First-principles data

[r2SCAN meta-GGA] Cr3GeN in Cmcm: magnetic moment = 0.00 μB/atom